ruthenium (Ru) (Fm$\bar{3}$m, No. 225), (111) face, thickness t = 13.0 Å
functional: GGA-PBE
calculated band gap: 0.0 eV
expt.: bulk Ru (hexagonal, P63/mmc): band gap 0 eV (a metal, no gap)

Ag$_{2}$Ga$_{2}$SSe$_{3}$ (C2, No. 5)
functional: GGA-PBEsol
volume: 23 Å³/atom

Ba$_{3}$MoO$_{8}$Ti (R3m, No. 160), V$_\text{Ba}$ (q = 0) (10-fold site), 26 atoms per supercell, pure elements as reference
functional: GGA-PBEsol
formation energy: 9.2 eV

molybdenum phosphide (MoP), film, in (11$\bar{2}$0) orientation,, ~10 Å thick, outermost P replaced by N
functional: GGA-PBEsol
work function: 4.1 eV

CdO$_{6}$Ti$_{2}$Zn (R3, No. 146), Cu$_\text{Zn}$, substitution level 1/4
functional: GGA-PBEsol
lattice constant a: 5.159 Å
lattice constant c: 14.24 Å
mean distance from the doped site to its 6 nearest neighbours: 2.114 Å
change in volume per atom: -0.289 %

Fe2CoNi (P4/mmm), (110) surface, 8.2 Å film
functional: GGA-PBE
surface energy: 1.9 J/m2

GaInSSe, nanosheet
functional: PBEsol+D3
remark: doubtful
hole mass (harmonic mean over directions): 3.410 m_e

Hf$_{2}$Se$_{3}$Te$_{3}$Zr (Cm, No. 8), nanosheet, 1 ML
functional: GGA-PBEsol
work function: 4.9 eV